{"formula": "Mo4S3Se4Te", "sg": "Pm", "xc": "PET-OMAD-S+D3(BJ) (machine-learned potential)", "minimum optical phonon frequency ω_min at the Γ point (imaginary modes negative) [cm^-1]": 32.78}
{"formula": "SrPbPBr", "case": "sheet", "xc": "PBEsol+D3", "minimum optical phonon frequency ω_min at the Γ point (imaginary modes negative) [cm^-1]": 57.24}
{"formula": "ZrSiC2", "sg": "P3m1", "case": "+1.6% biaxial strain in the (0001) plane, other dimensions held", "xc": "DFT-r2SCAN", "minimum optical phonon frequency ω_min at the Γ point (imaginary modes negative) [cm^-1]": 18.43, "mean electronic dielectric constant ε_∞": 12.45, "long-wavelength refractive index n_∞ averaged over polarisation directions": 3.529}
{"formula": "Zn3HgS2Se2", "sg": "Pmm2", "xc": "PET-OMat-S (machine-learned potential)", "minimum optical phonon frequency ω_min at the Γ point (imaginary modes negative) [cm^-1]": 33.40}
{"formula": "defect chalcopyrite CdGa2Te4", "sg": "I-4", "xc": "DFT-PBEsol", "minimum optical phonon frequency ω_min at the Γ point (imaginary modes negative) [cm^-1]": 49.45}
{"formula": "Ga5PAs3Sb", "sg": "R3m", "xc": "SevenNet-l3i5 (machine-learned potential)", "minimum optical phonon frequency ω_min at the Γ point (imaginary modes negative) [cm^-1]": 38.36}
{"formula": "TiNbRu2", "sg": "P4/mmm", "case": "uniaxially strained by -0.75% along [110]", "xc": "PET-OMat-S (machine-learned potential)", "minimum optical phonon frequency ω_min at the Γ point (imaginary modes negative) [cm^-1]": 133.1}
{"formula": "MgSc2PbO6", "sg": "Imm2", "xc": "SevenNet-l3i5+D3(BJ) (machine-learned potential)", "minimum optical phonon frequency ω_min at the Γ point (imaginary modes negative) [cm^-1]": 42.24}
{"formula": "hcp Ag", "sg": "P63/mmc", "case": "+3% biaxial strain in the (0001) plane", "xc": "DFT-PBEsol", "minimum optical phonon frequency ω_min at the Γ point (imaginary modes negative) [cm^-1]": 79.98}
{"formula": "In7GaTeSe7", "sg": "P3m1", "xc": "PET-MAD-S 1.6+D3(BJ) (machine-learned potential)", "minimum optical phonon frequency ω_min at the Γ point (imaginary modes negative) [cm^-1]": 11.54}
{"formula": "Mg2Cu2S3Se", "sg": "P3m1", "xc": "SevenNet-l3i5 (machine-learned potential)", "minimum optical phonon frequency ω_min at the Γ point (imaginary modes negative) [cm^-1]": 41.41}
{"formula": "Zn3InScO6", "sg": "R3m", "xc": "MACE-MPA-0+D3(BJ) (machine-learned potential)", "minimum optical phonon frequency ω_min at the Γ point (imaginary modes negative) [cm^-1]": 55.36}
{"formula": "Ni2AgAl", "sg": "Fm-3m", "xc": "DFT (LDA)", "minimum optical phonon frequency ω_min at the Γ point (imaginary modes negative) [cm^-1]": 177.2}
{"formula": "Fe3PtNi2", "sg": "C2/m", "xc": "PET-OMat-S (machine-learned potential)", "minimum optical phonon frequency ω_min at the Γ point (imaginary modes negative) [cm^-1]": 124.1}
{"formula": "CdHgSTe", "sg": "P3m1", "xc": "Stillinger-Weber (force field)", "minimum optical phonon frequency ω_min at the Γ point (imaginary modes negative) [cm^-1]": 55.76}
{"formula": "ordered In0.5Ga0.5Se", "case": "sheet, in-plane ε_xx = ε_yy = +2.25%", "xc": "DFT-PBEsol", "minimum optical phonon frequency ω_min at the Γ point (imaginary modes negative) [cm^-1]": 44.25}
{"formula": "trigonal Te", "case": "uniaxially strained by +2% along [1-100]", "xc": "PBE+D3", "minimum optical phonon frequency ω_min at the Γ point (imaginary modes negative) [cm^-1]": 82.86}
{"formula": "TaTiW2", "sg": "Pmmm", "xc": "DFT-PBEsol", "minimum optical phonon frequency ω_min at the Γ point (imaginary modes negative) [cm^-1]": 128.0}
{"formula": "wurtzite InSb", "case": "uniaxially strained by +1.5% along [1-100]", "xc": "DFT-r2SCAN", "minimum optical phonon frequency ω_min at the Γ point (imaginary modes negative) [cm^-1]": 31.94}
{"formula": "ordered Sn0.125Si0.375Ge0.5", "sg": "Pmm2", "case": "(001) biaxial strain, ε = +2%", "xc": "GFN1-xTB (tight binding)", "minimum optical phonon frequency ω_min at the Γ point (imaginary modes negative) [cm^-1]": 50.59}
{"formula": "Mn3Co6In2Sb", "sg": "P-3m1", "xc": "PET-OMat-S (machine-learned potential)", "minimum optical phonon frequency ω_min at the Γ point (imaginary modes negative) [cm^-1]": 78.91}
{"formula": "In2Te5", "sg": "I4/m", "case": "uniaxially strained by +0.75% along [001]", "xc": "DFT-PBEsol", "minimum optical phonon frequency ω_min at the Γ point (imaginary modes negative) [cm^-1]": 39.41}
{"formula": "SnS2", "sg": "Fd-3m", "xc": "DFT-PBE", "minimum optical phonon frequency ω_min at the Γ point (imaginary modes negative) [cm^-1]": 58.65}
{"formula": "ThOs2Si2", "sg": "I4/mmm", "case": "uniaxially strained by +3% along [001]", "xc": "SevenNet-0 (machine-learned potential)", "minimum optical phonon frequency ω_min at the Γ point (imaginary modes negative) [cm^-1]": 53.16}
{"formula": "ordered AlAs0.5Sb0.5", "sg": "R3m", "xc": "DFT-PBE", "minimum optical phonon frequency ω_min at the Γ point (imaginary modes negative) [cm^-1]": 59.94}
{"formula": "MoIrSi", "sg": "F-43m", "xc": "DFT (LDA)", "minimum optical phonon frequency ω_min at the Γ point (imaginary modes negative) [cm^-1]": 250.5}
{"formula": "In2AlPSb2", "sg": "C2/m", "xc": "PET-MAD-S 1.6 (machine-learned potential)", "minimum optical phonon frequency ω_min at the Γ point (imaginary modes negative) [cm^-1]": -202.6}
{"formula": "ordered Ge0.5Si0.5O2", "sg": "Cmmm", "case": "constrained to the SnSiO4 lattice", "xc": "DFT-PBE", "minimum optical phonon frequency ω_min at the Γ point (imaginary modes negative) [cm^-1]": 125.8}
{"formula": "B2 CoAl", "sg": "Pm-3m", "case": "-0.5% biaxial strain in the (001) plane", "xc": "CHGNet 0.3.0 (machine-learned potential)", "minimum optical phonon frequency ω_min at the Γ point (imaginary modes negative) [cm^-1]": 210.6}
{"formula": "ordered Sn0.5Si0.5O2", "sg": "F-43m", "xc": "DFT-PBE", "minimum optical phonon frequency ω_min at the Γ point (imaginary modes negative) [cm^-1]": -126.5}
{"formula": "TaRuIrCo", "sg": "Pmmm", "xc": "PET-OMat-S (machine-learned potential)", "minimum optical phonon frequency ω_min at the Γ point (imaginary modes negative) [cm^-1]": 116.0}
{"formula": "LaAlO3", "sg": "I4/mcm", "xc": "DFT-PBE", "minimum optical phonon frequency ω_min at the Γ point (imaginary modes negative) [cm^-1]": -52.64, "mean electronic dielectric constant ε_∞": 4.716, "long-wavelength refractive index n_∞ averaged over polarisation directions": 2.172, "expt.": "LaAlO3 (phase not stated): electronic permittivity 4, refractive index 4.98 (at 299792 nm, at 1 THz)"}